DFT results

Mg4Ag3Sn in R-3m, neutral Ag-on-Mg antisite (next to 7 Ag, 6 Mg and 1 Sn), 32-atom cell, from the pure elements by optB88-vdW (remark: doubtful: it includes the strain energy of another functional's geometry) => ΔE_f 0.4 eV
cubic LiSr2RuO6 in Fm-3m, no. 225, Li_Ru^{0}, 40-atom cell, chemical potentials of the pure elements by DFT-PBEsol => ΔE_f 7.5 eV
CsCl-type LaIn in Pm-3m, neutral La-on-In antisite, 32-atom cell, In-rich by DFT-HSE06 (remark: doubtful: it includes the strain energy of another functional's geometry) => ΔE_f 2.9 eV
tetragonal Nb2VO6 in P42/mnm, no. 136, v_O^{0} (site 2 of 2), 36-atom cell, chemical potentials of the pure elements by DFT-PBEsol (remark: not the ground state) => ΔE_f 5.3 eV
triclinic WMo3Se3Te5 in P1, no. 1, V_Te^{0} (site 5 of 5), 24-atom cell, chemical potentials of the pure elements by rVV10 (remark: doubtful: it relaxed to a cell whose proportions differ from the given one's by over 8%) => ΔE_f 2.5 eV
monoclinic CdZn2Se2Te in Cm, no. 8, V_Se^{0} (next to 1 Cd and 3 Zn), 36-atom cell, chemical potentials of the pure elements by DFT-r2SCAN => ΔE_f 3.4 eV
trigonal SrYPt2P2 in P-3m1, no. 164, Pt_Y^{0}, 24-atom cell, chemical potentials of the pure elements by DFT-r2SCAN => ΔE_f 5.0 eV
monoclinic TaNbP2 in C2, no. 5, V_Nb^{0} (site 2 of 2), 36-atom cell, chemical potentials of the pure elements by BLYP (remark: doubtful: it includes the strain energy of another functional's geometry) => ΔE_f 3.3 eV
hexagonal Ta3W2N5 in P-6m2, no. 187, V_Ta^{0} (site 1 of 2), 40-atom cell, chemical potentials of the pure elements by PET-OMAD-S (machine-learned potential) => ΔE_f 1.2 eV
tetragonal RuRh2Ga3 in P4/mmm, no. 123, Ru_Rh^{0}, 24-atom cell, chemical potentials of the pure elements by DFT-PBEsol => ΔE_f 0.8 eV
IrNi2CuAl4 in Pmm2, neutral Ir vacancy (next to 8 Al, 3 Cu and 3 Ir), 32-atom cell, from the pure elements by DFT-r2SCAN => ΔE_f 1.7 eV
tetragonal Pt8Sb in I4/mmm, no. 139, V_Pt^{0} (next to 11 Pt and 1 Sb), 27-atom supercell, Sb-rich conditions by DFT-r2SCAN => ΔE_f 0.7 eV
In5As3Sb2 in C2/m, neutral As-on-In antisite (site 1 of 3), 30-atom cell, from the pure elements by r2SCAN+D4 => ΔE_f 0.6 eV
SrCa2YSe4 in P2/m, neutral Ca-on-Y antisite, 32-atom cell, from the pure elements by DFT-HSE06 (remark: doubtful: it includes the strain energy of another functional's geometry) => ΔE_f -0.7 eV
rhombohedral LaHf2Zn9 in R-3m, no. 166, V_Zn^{0} (site 2 of 3), 36-atom cell, chemical potentials of the pure elements by PET-OMat-S (machine-learned potential) => ΔE_f 0.7 eV
tetragonal AgVF6 in P42/mcm, no. 132, neutral antisite vanadium on the Ag sublattice, 32-atom cell, chemical potentials of the pure elements by r2SCAN+D3(BJ) (remark: doubtful: it includes the strain energy of another functional's geometry) => ΔE_f -4.6 eV
hexagonal Ba4SrGaAl5 in P-6m2, no. 187, Al_Ba^{0} (14-fold site), 44-atom cell, chemical potentials of the pure elements by DFT-HSE06 (remark: doubtful: it includes the strain energy of another functional's geometry) => ΔE_f 1.2 eV
RuPtAgAl in F-43m, neutral Pt vacancy, 32-atom cell, from the pure elements by DFT-r2SCAN => ΔE_f 1.2 eV
hexagonal CaRu6P4 in P-6m2, no. 187, V_P^{0} (9-fold site), 33-atom cell, chemical potentials of the pure elements by DFT-HSE06 (remark: doubtful: it includes the strain energy of another functional's geometry) => ΔE_f 6.5 eV
tetragonal Sc2FeAu in P4/mmm, no. 123, Sc_Fe^{0}, 32-atom cell, chemical potentials of the pure elements by MACE-MPA-0 (machine-learned potential) => ΔE_f 1.1 eV
tetragonal In3Al2Sb5 in I-4m2, no. 119, V_In^{0} (site 1 of 2), 30-atom cell, chemical potentials of the pure elements by DFT-HSE06 (remark: doubtful: it includes the strain energy of another functional's geometry) => ΔE_f 3.2 eV
orthorhombic Zn7Se6Te in Imm2, no. 44, V_Se^{0} (site 3 of 3), 28-atom cell, chemical potentials of the pure elements by DFT-HSE06 (remark: doubtful: it includes the strain energy of another functional's geometry) => ΔE_f 3.7 eV
PtPd3Au2 in P4/mmm, neutral Pd-on-Au antisite, 24-atom cell, from the pure elements by r2SCAN+SOC => ΔE_f 0.1 eV
cubic Li3BaTa4O12 in Im-3, no. 204, V_O^{0}, 40-atom cell, chemical potentials of the pure elements by SevenNet-l3i5 (machine-learned potential) => ΔE_f 6.4 eV